Computed values

| formula | case | theory | remark | result |
|---|---|---|---|---|
| In-Ga-Zn oxide (amorphous, 1:4:1 metal atomic ratio) | O atom (bonded to 3 Ga and 1 Zn; 2.86 Å from the defect) at interstitial H (charge +1; as a hydroxyl; nearest metals Ga at 2.5 Å, Ga at 2.5 Å, Ga at 2.8 Å, Ga at 2.8 Å and In at 3.0 Å) | HSE06 on r2SCAN geometries | such values missed their lab check; a learned potential made the glass | quadrupole coupling C_Q of ¹⁷O 1.26 MHz |
| In-Ga-Zn oxide (amorphous, 2:1:1 metal atomic ratio) | O atom (bonded to 2 In, 1 Ga and 1 Zn; 3.18 Å from the defect) at an O vacancy holding one H (charge -1; as H on metal; the missing O was bonded to 1 Ga and 2 Zn; nearest metals Zn at 1.6 Å, Ga at 1.6 Å, Zn at 2.6 Å, Zn at 2.7 Å and Zn at 3.4 Å) | HSE06 on r2SCAN geometries | such values missed their lab check; a learned potential made the glass; it may ionize in a larger cell; metals trap two of the electrons, and in HSE06 such forms are almost never as stable as charge +1 | quadrupole coupling C_Q of ¹⁷O 2.66 MHz |
| In-Ga-Zn oxide (amorphous, 3:2:1 metal atomic ratio) | O atom (bonded to 3 In; 3.97 Å from the defect) at interstitial H (charge -1; as H on metal; nearest metals In at 1.9 Å, In at 2.2 Å, In at 2.7 Å, In at 2.8 Å and Ga at 2.9 Å) | HSE06 on r2SCAN geometries | such values missed their lab check; a learned potential made the glass; usually not the lowest form at this charge | quadrupole coupling C_Q of ¹⁷O 4.67 MHz |
| amorphous In-Ga oxide (In:Ga = 1:2) | O atom (bonded to 4 In; 3.05 Å from the defect) at an O vacancy (charge +2; the missing O was bonded to 1 In and 3 Ga; nearest metals Ga at 1.8 Å, Ga at 2.3 Å, In at 2.8 Å, Ga at 3.2 Å and Ga at 3.5 Å) | HSE06 on r2SCAN geometries | such values missed their lab check; a learned potential made the glass | quadrupole coupling C_Q of ¹⁷O 4.44 MHz |
| In-Ga-Zn oxide (amorphous, 1:2:1 metal atomic ratio) | O atom (bonded to 2 Ga and 1 Zn; 3.44 Å from the defect) at an O vacancy holding one H (charge -1; as H on metal; the missing O was bonded to 2 In and 1 Ga; nearest metals Zn at 1.6 Å, Ga at 1.7 Å, In at 2.3 Å, In at 2.5 Å and In at 3.7 Å) | LAK on r2SCAN geometries | such values missed their lab check; a learned potential made the glass; metals trap two of the electrons, and in HSE06 such forms are almost never as stable as charge +1 | quadrupole coupling C_Q of ¹⁷O 4.15 MHz |
| In-Zn-O in the amorphous phase (In:Zn at. ratio 1:3) | O atom (bonded to 3 In; to 3 In and 1 Zn without the defect; 3.95 Å from the defect) at interstitial H (charge -1; as a hydroxyl; nearest metals Zn at 2.3 Å, Zn at 2.4 Å, Zn at 2.4 Å, In at 2.7 Å and Zn at 2.8 Å) | HSE06 on r2SCAN geometries | such values missed their lab check; a learned potential made the glass; it may ionize in a larger cell; metals trap two of the electrons, and in HSE06 such forms are almost never as stable as charge +1; includes a lasting rearrangement of the glass | quadrupole coupling C_Q of ¹⁷O -3.05 MHz |
| amorphous InGaZnO4 | O atom (bonded to 1 In, 1 Ga and 1 Zn; 3.53 Å from the defect) at an O vacancy with one H 2.7 Å away (charge -1; as H on metal; the missing O was bonded to 1 In and 3 Zn; the metals nearest to the vacant site are In at 1.4 Å, Zn at 2.2 Å, Zn at 2.4 Å, Zn at 3.0 Å and In at 3.2 Å) | HSE06 on r2SCAN geometries | such values missed their lab check; a learned potential made the glass; metals trap two of the electrons, and in HSE06 such forms are almost never as stable as charge +1; includes a lasting rearrangement of the glass | quadrupole coupling C_Q of ¹⁷O 4.20 MHz |
| Ga-Zn-O in the amorphous phase (Ga:Zn at. ratio 1:5) | O atom (bonded to 4 Zn; 2.86 Å from the defect) at interstitial H (charge -1; as H on metal; nearest metals Zn at 1.6 Å, Zn at 1.7 Å, Zn at 2.8 Å, Zn at 3.1 Å and Zn at 3.2 Å) | r2SCAN meta-GGA | such values missed their lab check; a learned potential made the glass; usually not the lowest form at this charge; includes a lasting rearrangement of the glass | quadrupole coupling C_Q of ¹⁷O -1.59 MHz; field-gradient asymmetry η 0.84 |
| amorphous In-Ga-Zn oxide (In:Ga:Zn = 3:1:1) | O atom (bonded to 4 In; 2.64 Å from the defect) at an O vacancy holding one H (charge +1; as H on metal; the missing O was bonded to 3 In and 1 Zn; nearest metals In at 2.1 Å, In at 2.2 Å, Zn at 2.6 Å, In at 2.7 Å and Zn at 2.9 Å) | r2SCAN meta-GGA | such values missed their lab check; a learned potential made the glass; the sign means little, as η is near 1 | quadrupole coupling C_Q of ¹⁷O 2.93 MHz; field-gradient asymmetry η 0.90 |
| Ga-Zn-O in the amorphous phase (Ga:Zn at. ratio 1:1) | O atom (bonded to 1 Ga and 2 Zn; 3.68 Å from the defect) at an O vacancy holding one H (charge -1; as H on metal; the missing O was bonded to 1 Ga and 3 Zn; nearest metals Zn at 1.7 Å, Ga at 1.7 Å, Zn at 1.8 Å, Zn at 2.1 Å and Zn at 3.7 Å) | HSE06 on r2SCAN geometries | such values missed their lab check; a learned potential made the glass; it may ionize in a larger cell; metals trap two of the electrons; the sign means little, as η is near 1 | quadrupole coupling C_Q of ¹⁷O 4.08 MHz |
| In-Ga-Zn oxide (amorphous, 1:3:6 metal atomic ratio) | O atom (bonded to 1 In, 1 Ga and 2 Zn; 2.76 Å from the defect) at an O vacancy holding two H (charge +2; as one H on metal and a hydroxyl; the missing O was bonded to 1 Ga and 3 Zn; nearest metals Ga at 1.6 Å, Zn at 2.1 Å, Zn at 2.1 Å, Zn at 2.6 Å and In at 3.4 Å) | HSE06 on r2SCAN geometries | such values missed their lab check; a learned potential made the glass | quadrupole coupling C_Q of ¹⁷O -3.19 MHz |
| Ga-Zn-O in the amorphous phase (Ga:Zn at. ratio 2:1) | O atom (neighbours Ga at 1.81 Å (which has 4 O), Ga at 1.90 Å (3 O), Zn at 1.90 Å (4 O); 2.82 Å from the defect) at an O vacancy holding one H (charge -1; as H on metal; the missing O was bonded to 2 Ga and 1 Zn; nearest metals Ga at 1.6 Å, Zn at 1.8 Å, Ga at 3.1 Å, Zn at 3.4 Å and Ga at 3.5 Å) | r2SCAN meta-GGA | such values missed their lab check; a learned potential made the glass; metals trap two of the electrons | quadrupole coupling C_Q of ¹⁷O 5.40 MHz; field-gradient asymmetry η 0.09 |